Calculated properties

HfPtSiP [No. 129]; DFT-LDA (remark: doubtful: it includes the strain energy of another functional's geometry); formation energy from the elements -0.7 eV per atom
WReS4 [P-6m2]; PBE+D3(BJ); formation energy from the elements -0.7 eV per atom
Al₄PAs₂Sb [No. 8]; r2SCAN meta-GGA; formation energy from the elements -0.5 eV per atom
gallium scandium aluminum oxide Ga₂ScAlO₆ [No. 123]; MACE-MPA-0 (machine-learned potential); formation energy from the elements -1.7 eV per atom
TiCo2Ni [P4/mmm]; LAK (remark: doubtful: it includes the strain energy of another functional's geometry); formation energy from the elements -0.1 eV per atom
Pb3C2Ge [I-4m2]; PET-OMat-S (machine-learned potential); formation energy from the elements 1.1 eV per atom
titanium nickel silicide Ti₇NiSi₈ [No. 6]; DFT-LDA (remark: doubtful: it includes the strain energy of another functional's geometry); formation energy from the elements -0.7 eV per atom
niobium zirconium tantalum silicide NbZrTa₂Si₈ [No. 38]; DFT (PBEsol); formation energy from the elements -0.5 eV per atom
In2PSb [Cm]; MS2 (remark: doubtful: it includes the strain energy of another functional's geometry); formation energy from the elements 0.1 eV per atom
LaRe2SiC [Cmcm]; DFT (PBEsol) (remark: doubtful: it includes the strain energy of another functional's geometry); formation energy from the elements -0.4 eV per atom
cerium lead copper oxide CePbCuO₄ [No. 107]; SevenNet-0 (machine-learned potential); formation energy from the elements -1.9 eV per atom
Ta₂NbPSe₁₀ [No. 25]; DFT (PBE) (remark: doubtful: it includes the strain energy of another functional's geometry); formation energy from the elements -0.2 eV per atom
YScInN3 [P3m1]; PET-MAD-S 1.6 (machine-learned potential); formation energy from the elements -1.4 eV per atom
beryllium cadmium oxide BeCdO₂ [No. 156]; DFT (PBE); formation energy from the elements -1.5 eV per atom
Mg7SeTe6 [R-3m]; DFT-LDA; formation energy from the elements -0.8 eV per atom
intermetallic HfNbCr₂Mo₄ [No. 123]; AM05 (remark: doubtful: it includes the strain energy of another functional's geometry); formation energy from the elements 0.1 eV per atom
lead tin titanium oxide Pb₂SnTiO₆ [No. 123]; SevenNet-l3i5 (machine-learned potential); formation energy from the elements -1.8 eV per atom
MgMn4O8 [R-3m]; DFT (PBEsol); formation energy from the elements -1.9 eV per atom
PbGe₂SiO₈ [No. 3]; SevenNet-l3i5 (machine-learned potential); formation energy from the elements -1.6 eV per atom
AgVS2 [C2/m]; DFT (PBEsol); formation energy from the elements -0.7 eV per atom
W₂Re₂S₅Se₃ [No. 156]; SCAN (remark: doubtful: it includes the strain energy of another functional's geometry); formation energy from the elements -0.4 eV per atom
mercury zinc telluride HgZn₃Te₄ [No. 8]; DFT (PBEsol); formation energy from the elements -0.3 eV per atom
Cd3Ge2MgO6 [P4mm]; rVV10; formation energy from the elements -1.1 eV per atom
GaAlAs2 [Ima2]; DFT (PBE) (remark: doubtful: it includes the strain energy of another functional's geometry); formation energy from the elements -0.4 eV per atom